Simulation summary

crystal	symmetry	case	theory	result
ScGe2SbS5	P3m1	-	rVV10	atomic volume 22.2 A^3/atom
SnSiO4 (100) surface	C2	film 9.9 angstroms in thickness	GGA-PBE	workfunction 6.93 eV